First-principles data

alpha-quartz GeO2 [P3121], Au on Ge's site | DD-RSH-CAM | distance between Au and its nearest neighbor O in the -3 charge state 1.97 Å | displacement of Au from the lattice site in charge state -3 1.23 Å
tetragonal HfO2, gold interstitial defect | r²SCAN (remark: this charge state isn't settled) | distance between Au and its nearest neighbor O in the +4 charge state 1.98 Å | distance between Au and its nearest neighbor O in the +3 charge state 1.97 Å | distance between Au and its nearest neighbor O in the +1 charge state 2.27 Å | distance between Au and its nearest neighbor O in the 0 charge state 2.28 Å | distance between Au and its nearest neighbor O in the -1 charge state 2.51 Å | distance between Au and its nearest neighbor O in the -2 charge state 2.46 Å